Calculated properties

MoS2, 2D form by DFT (PBEsol) => electron affinity χ 4.18 eV
HfSn3S8 (P-3m1), sheet, 3 layers by rev-vdW-DF2 => electron affinity χ 6.21 eV